First-principles data

Cl substituting for Te in Rb5NaO2Te in P4/mmm (1 in 4) was studied in PET-OMat-S (machine-learned potential), where its substitution energy equals -1.1 eV.
The (110) surface of Ir3InAl2 in P4/mmm (4.2 Å film) was studied in r2SCAN+rVV10 (remark: doubtful: it includes the strain energy of another functional's geometry), where its surface energy γ equals 2.4 J m-2.
The (110) surface of ZrTi2V2N5 in I4/mmm (6.4 Å film) was studied in vdW-DF-cx, where its calculated band-gap energy equals 0.0 eV.
The (110) surface of Mg2GeO4 in Pbam (8.9 Å film) was studied in HSE, where its calculated band-gap energy equals 3.1 eV. Experimentally, Mg2GeO4 (spinel, Fd-3m) has an optical gap of 5.1 eV (film, spectroscopic ellipsometry).